[r²SCAN] Al3Sc in Pm-3m, interstitial Ar, most stable site, Ar takes a site of Al and pushes that atom out, Ar next to 9 Al and 4 Sc, host Al displaced off the lattice sites: Bader charge of Ar = -0.30 e, Bader volume of Ar = 18.3 Å³
[r2SCAN+rVV10] borophosphosilicate glass with three B and two P to 14 Si (modelled as Si28B6P4O75), one Ar atom, at one cell's lowest site, centred 2.93 Å from the nearest atom of the undisturbed glass, closest contact Ar to O 3.09 Å, at rest (remark: the glass is a bond-switching model): Bader charge of Ar = 0.00 e, largest displacement of an atom of the glass = 1.07 Å, strain energy of the glass = 0.05 eV, strain energy that stays once the gas is removed = 0.04 eV
[r2SCAN+rVV10] a-Si3N4, one Ar atom, transition-state structure in the ring of 7 Si and 7 N forming one cell's limiting constriction, whose centre lies 1.15 Å from the nearest atom of the undistorted network, shortest contact 2.51 Å from guest Ar to host N (remark: a learned potential made the glass; bonds of the glass change; a lower path may be missing): Bader charge of Ar = -0.06 e, largest displacement of an atom of the glass = 2.07 Å, strain energy of the glass = 4.57 eV, strain energy that stays once the gas is removed = 3.67 eV
[r2SCAN+rVV10] a-SiO2 with a low mass density, one Ar atom, transition-state structure in the ring of 8 Si and 8 O forming one cell's limiting constriction, whose centre lies 2.36 Å from the nearest atom of the undistorted network, shortest contact 2.73 Å from guest Ar to host O (remark: the glass is a bond-switching model): Bader charge of Ar = 0.00 e, largest displacement of an atom of the glass = 0.41 Å, strain energy of the glass = 0.34 eV
[r2SCAN+rVV10] methylated silica glass (SiCOH) with three Si atoms for every two methyl groups (simulation cell Si27C18O45H54), one Ar atom, at the saddle point of the hop through one cell's limiting aperture, centered 1.8 Å from the closest atom of the undeformed glass, nearest contact Ar–H 2.74 Å (remark: the glass is a bond-switching model): Bader charge of Ar = -0.01 e, largest displacement of an atom of the glass = 1.18 Å, strain energy of the glass = 0.17 eV
[r2SCAN+rVV10] amorphous organosilicate dielectric (SiCOH) containing one -CH3 group per silicon atom (simulated as Si22C22O33H66), one Ar atom, at the saddle point of the hop through one cell's limiting aperture, centered 1.78 Å from the closest atom of the undeformed glass, nearest contact Ar–H 2.56 Å (remark: the glass is a bond-switching model): Bader charge of Ar = -0.01 e, largest displacement of an atom of the glass = 1.60 Å, strain energy of the glass = 0.33 eV
[r2SCAN+rVV10] hydrogenated a-SiCN containing 39 atom % H (Si36N22C28H54 supercell), one Ar atom, static geometry at the minimum-energy site of one simulation cell, centre 2.86 Å from the closest atom of the guest-free glass, closest contact Ar···H = 2.88 Å (remark: the glass is a bond-switching model): Bader charge of Ar = -0.01 e, largest displacement of an atom of the glass = 0.16 Å, strain energy of the glass = 0.00 eV
[r2SCAN+rVV10] a-HfSiO4, one Ar atom, at the saddle point of the bottleneck found in one amorphous cell, encircled by 2 Hf, 6 Si and 8 O atoms, centered 1.48 Å from the closest unperturbed network atom, Ar and O making the closest contact at 2.48 Å (remark: a learned potential made the glass; bonds of the glass change): Bader charge of Ar = 0.00 e, largest displacement of an atom of the glass = 1.32 Å, strain energy of the glass = 0.77 eV, strain energy that stays once the gas is removed = 0.26 eV
[r2SCAN+rVV10] amorphous Si2N2O, one Ar atom, at one cell's lowest site, centred 2.65 Å from the nearest atom of the undisturbed glass, closest contact Ar to N 2.79 Å, at rest (remark: a learned potential made the glass; bonds of the glass change; counted from a lower form of the glass): Bader charge of Ar = -0.03 e, largest displacement of an atom of the glass = 1.34 Å, strain energy of the glass = 0.07 eV